First-principles data

cubic Rh4Sr3Si4 (space group I-43m) by r2SCAN meta-GGA => rigidity modulus 51.3 GPa, tensile modulus 133 GPa, Poisson's ratio 0.30, crystallographic density Dx 6.04 g/cm³, bulk modulus −V(∂P/∂V) 110 GPa, AU 0.08